DFT results

Within PBEsol on rescaled r²SCAN geometries, interstitial nitrogen in V2AlC in P63/mmc, No. 194 (NH3/H2 atmosphere at 1 bar per gas, in the absence of compound formation) (remark: not checked against measurements; beyond the dilute limit, so only a formal value) is found to have a log10 of the solubility in N atoms per host atom (100 °C) of -0.8, a log10 of the solubility in N atoms per host atom (400 °C) of -0.2 and a log10 of the solubility in N atoms per host atom (800 °C) of 0.2.